According to r²SCAN, the (112) surface of Ba4PdSb2 (I-42d) has a surface energy per unit area of 0.47 J/m².
According to r2SCAN with independent particles and G0W0's gap, c-boron monoarsenide has a difference in optical absorption threshold between polarizations of 0.00 eV, an ion-clamped dielectric constant within the independent-particle approximation (IPA) of 8.28, a theoretical maximum solar cell efficiency for a film 500 nm thick of 0.0 % and an absorption coefficient at 589 nm of 0.00 per μm.
According to r²SCAN, a Fe₅CoB₂(001) slab (I4̄m2, tetragonal) has a surface energy per unit area of 2.72 J/m².
According to Boltzmann equation in PET-MAD, on a structure that the potential relaxed and DFT didn't, Sr₃C₄N₂ (P2₁/c, monoclinic) (temperature: 300) has a relative coherence contribution to the lattice thermal conductivity at 300 K (BTE, machine-learned potential) of 17.32 %, a four-phonon scattering fraction for heat-carrying phonons at 300 K (BTE, MLIP) of 18.8 %, a κ-weighted median phonon MFP (MLIP, BTE, 300 K) of 8.7 nm, a κ_L along a at 300 K (MLIP, BTE) of 1.76 W/mK, a MLIP-based phonon thermal conductivity in the b direction at 300 K from Boltzmann transport theory of 1.46 W/mK and a MLIP-based BTE lattice thermal conductivity along c at 300 K of 1.93 W/mK.
According to strained cells' levels (r2SCAN, without spin-orbit coupling), RhPTe (P213) (temperature: 600, bands: hse06, carriers: electrons, doping: 21) has a deformation potential constant E_1 for electrons of 2.4 eV.
According to GGA-PBEsol, MgIn₈Pb₂ (I4/mmm, tetragonal) has a rigidity modulus of 7 GPa and an elastic modulus of 21 GPa.
According to HSE06+D3, PbBi2Te2Se2 (R-3m) has a theoretical bandgap of 0.47 eV.
At the r²SCAN level, a SrRu₂O₆(112̄2) slab (P3̄1m, trigonal) shows a surface energy per unit area of 0.90 J/m².